Calculated properties

r2SCAN gives V_W-V_Si divacancy in tetragonal tungsten disilicide (WSi2) (space group I4/mmm) (remark: not checked against measurements; a lower path may exist; uses lower magnetic states in which it wasn't relaxed; an unusually large prefactor, for which the harmonic approximation is untested) a Vineyard attempt frequency (along c) of 1700 THz.